DFT results

With r2SCAN+rVV10 shifted to the HSE06 gap, we obtain for KSb4F13 in I4/m a direct optical absorption onset E_onset at 1 μm⁻¹ of 6.15 eV, a calculated excess of the optical onset over the energy gap of 0.14 eV, a direct optical absorption onset E_onset at 10 μm⁻¹ of 6.47 eV, a direct-transition absorption coefficient α(589 nm) of 0.00 per μm and an ideal solar cell efficiency for a 0.5 μm thick absorber with direct absorption only of 0.0 %.

Calculations on Sc2HfPd3Ge3 in Amm2 with r2SCAN meta-GGA yield a V/N of 17.0 Å3/atom.

Calculations on BaMgAl3 in I-4m2 with r2SCAN meta-GGA yield a shear modulus μ of 37.0 GPa, an elastic modulus (E) of 88.2 GPa, a Poisson coefficient of 0.19, a ρ of 3.20 g/cm³, a bulk modulus of 47.8 GPa and an A^U of 0.26.

Calculations on Y3IrAl3Si2 in P-62m with r2SCAN meta-GGA yield a mean Bader effective charge QB of Y of 1.60 e, a mean Bader effective charge QB of Ir of -4.28 e, a mean Bader effective charge QB of Al of 1.41 e and a mean Bader effective charge QB of Si of -2.37 e.

Calculations on SrZr(PO4)2 in C2/m with r2SCAN meta-GGA yield an electron effective mass along [010] of 1.0 m₀, a me* (13° from [001]) of 5.7 m₀ and a mn* at 13° to the bc-plane normal of 8.9 m₀.

Calculations on Hf2NiAsP in P6_3/mmc with r2SCAN meta-GGA yield an elastic stiffness C11 of 296 GPa, an elastic stiffness C12 of 120 GPa, an elastic stiffness C13 of 124 GPa, an elastic stiffness C33 of 201 GPa and an elastic stiffness C44 of 107 GPa.

With r2SCAN meta-GGA, we obtain for V6CrRu5 in Immm (remark: metallic, and in good metals electrons carry most of the heat) a bulk/shear modulus ratio of 2.01, a longitudinal speed of sound of 6.46 km s⁻¹, a transverse acoustic velocity of 3.53 km s⁻¹, an average sound velocity of 3.94 km s⁻¹, a ΘD of 495 K and a κ_min of 1.3 W m-1 K-1.

With r2SCAN meta-GGA, we obtain for TiMnGa2 in P4/mmm a V/N of 14.8 Å3/atom.

With r2SCAN+rVV10, we obtain for La2I5 in P2_1/m a valence band DOS mass of 8.1 m₀, an effective density of states for holes at T = 300 K of 5.8e+20 per cm³ and a spacing between the uppermost valence band and the next one of like spin of 0.00 eV.

With r2SCAN meta-GGA, we obtain for LaAu2GaSi in P4/nmm an unscreened plasma frequency of 5.08 eV, a square root of the mean-square Fermi velocity of 7.33 ×10⁵ m/s, a ρ0λ product of 15.2 ×10⁻¹⁶ Ω m², a lowest plasma frequency ωp of 4.49 eV, a maximum plasma energy ħω_p of 5.35 eV and a resistivity × MFP along the best axis of 13.6 ×10⁻¹⁶ Ω m².

With r2SCAN meta-GGA, we obtain for HfNiBC in P4/nmm a formation energy per atom of -0.68 eV atom⁻¹.

Calculations on YTiAl4 in F-43m with r2SCAN meta-GGA yield a total magnetic moment per atom of 0.16 μB per atom.

Calculations on 193Ir Mössbauer spectroscopy of BaIr2P2 in I4/mmm with r2SCAN meta-GGA yield an iridium isomer shift referenced to metallic iridium of -0.47 mm/s.

Calculations on Sr3CaGe2 in Ibam with r2SCAN meta-GGA yield a bulk modulus B0 of 25 GPa.

Calculations on TlRu(SO4)2 in C2/m with r2SCAN meta-GGA yield a me* (13° from [001]) of 31 m₀.

Calculations on C22H24N2O6 in P-1 with r2SCAN+rVV10 yield a first-neighbor distance r(H–O) of 0.98 Å, a first-neighbor distance r(C–H) of 1.09 Å, a first-neighbor distance r(C–O) of 1.21 Å, a first-neighbor distance r(C–N) of 1.38 Å and a C–C nearest-neighbor distance of 1.39 Å.

Calculations on Ag7SnTe6 in R3 with r2SCAN+rVV10 yield a mean Bader effective charge QB of Ag of 0.15 e, a mean Bader effective charge QB of Sn of 0.81 e and a mean Bader effective charge QB of Te of -0.32 e.

Calculations on Cu15Nb2V3S20 in P-42m with r2SCAN shifted to the HSE06 gap yield a calculated excess of the optical onset over the energy gap of 0.51 eV, a direct optical absorption onset E_onset at 10 μm⁻¹ of 2.75 eV, a direct-transition absorption coefficient α(589 nm) of 0.00 per μm and an ideal solar cell efficiency for a 0.5 μm thick absorber with direct absorption only of 9.0 %.

Calculations on YRh6As4 in P-6m2 with r2SCAN meta-GGA yield an interband ε2 at 0.5 eV of 45, an interband ε2 at 0.75 eV of 27, an interband ε2 at 1 eV of 19, an interband ε2 at 1.25 eV of 21, an interband ε2 at 1.5 eV of 21 and an interband ε2 at 2 eV of 22.

Calculations on AgAu4Zn4 in I4/m with r2SCAN meta-GGA yield a formation energy per atom of -0.14 eV atom⁻¹.

Calculations on La4Zn3Bi8 in I-42m with r2SCAN+rVV10 yield a DOS at the Fermi level of 0.26 per eV per atom.

With r2SCAN meta-GGA, we obtain for Pd9Pt2Zn in P4/mmm an unscreened plasma frequency of 4.95 eV, a square root of the mean-square Fermi velocity of 3.35 ×10⁵ m/s, a ρ0λ product of 8.78 ×10⁻¹⁶ Ω m², a lowest plasma frequency ωp of 4.28 eV, a maximum plasma energy ħω_p of 5.25 eV and a resistivity × MFP along the best axis of 7.77 ×10⁻¹⁶ Ω m².

Calculations on ZnGa2Te2Se2 in C2 with r2SCAN+rVV10 yield a Se-site Vzz of -20.4 ×10²¹ V/m² and a quadrupole asymmetry parameter for selenium of 0.46.

Calculations on Cu4ZnFeGe2S8 in Amm2 with r2SCAN meta-GGA yield a Cu-site Vzz of -1.54 ×10²¹ V/m², a quadrupole asymmetry parameter for copper of 0.09, an absolute value of the nuclear quadrupole coupling constant of copper of 8.18 MHz, a max. NQR freq. (Cu) of 4.10 MHz, a Zn-site Vzz of 2.29 ×10²¹ V/m² and a quadrupole asymmetry parameter for zinc of 0.06.